First-principles data

aqueous species Ru(C$_2$H$_8$N$_2$)$_2$(H$_2$O)$_2$²⁺, octahedral, singlet, ligand bound by 4 amine N; ligand, in any protonation state: ethylenediamine; B3LYP-D4/C-PCM with 12 explicit outer waters; avg. d(Ru–N_amine) 2.127 Å; average Ru–O distance to the coordinated water molecules 2.194 Å; number of solute–outer water hydrogen bonds with the solute as donor 6; n$_{HB}$ accepted from outer-shell waters 2